DFT results

Q: What does rSCAN give for fluorite-type MgF2 (Fm-3m)?
A: The orientationally averaged effective hole mass (harmonic average) is 1.963 m₀.

Task: estimate the r2SCAN+rVV10 result for the (100) surface of Ti3W4 (Fmm2) (7.9 Å film).
Answer: surface energy γ 3.3 J m-2

Q: What does DFT (PBEsol) give for the point defect Au_Si in Heusler-type Mn3Si (substituted fraction x = 1/8) (remark: doubtful)?
A: The DOS within ~0.4 eV of EF is 0.990 states/eV per atom, the spin polarization near EF is 66.13 %, the net μ_spin per cell is 5.887 μB and the maximum local spin moment is 2.346 μB.

Q: What does r2SCAN meta-GGA give for the (110) facet of tetragonal Ti3VCo4 (P4/mmm) (4.1 Å thick film) (remark: doubtful)?
A: The DOS within ~0.2 eV of EF is 0.693 states/eV per atom, the spin polarization near EF is 3.18 % and the maximum local spin moment is 1.355 μB.